First-principles data

Formula  Space group  System  Functional  Remark  Result
Ba2NF  R-3m  -  r2SCAN meta-GGA  without LO-TO splitting  highest phonon wavenumber at q = 0 (without LO–TO splitting) 391 cm^-1
Mg2Sc2MoWO8  C2/m  -  r²SCAN+D3(BJ)  not the ground state; doubtful  average electron effective mass 0.36 m₀
orthorhombic SrCaSnO4  Pmc2_1  -  DFT (PBEsol)  -  ΔEf -2.5 eV/atom
cubic cadmium(II) oxide (CdO)  Fm-3m  (001) plane strained biaxially by +1.6%  DFT (PBEsol)  -  electronic density of states near the Fermi level (within about 0.2 eV) 0.198 states/eV per atom; mean Fermi velocity ⟨vF⟩ 2.284 10⁵ m/s; total energy per atom referenced to zero strain 3.910 meV/atom; mean in-plane stress σ∥ (positive = tensile) 3.039 GPa